CuAlSiSe4 (space group I-4); r2SCAN meta-GGA (remark: doubtful); m_h* (harmonic average over directions): 0.877 mₑ
C2ZnN2S2 (space group P21/c); OFR2 (remark: doubtful); m_h* (harmonic average over directions): 3.484 mₑ
In2Sb2TeS3Se2 (space group Pm); SCAN+rVV10; m_h* (harmonic average over directions): 0.489 mₑ
RbKAgAs (space group P21/m); r²SCAN+rVV10 (remark: doubtful); m_h* (harmonic average over directions): 3.006 mₑ